DFT results

Formula & Space group & Functional & Result & measured \\
\hline
Cd7Se2Te5 & R3m & PET-OMat-S (machine-learned potential) & formation energy -0.50 eV atom⁻¹ & - \\
Au & Fm-3m & DFT-PBEsol & unit-cell parameter a 4.081 angstrom; volumetric mass density 19.25 g/cc; mean nearest-neighbour distance 2.886 angstrom & a = 4.07 Å (fcc, 298 K), density 19.32 g/cm³ (ccp, 293 K) \\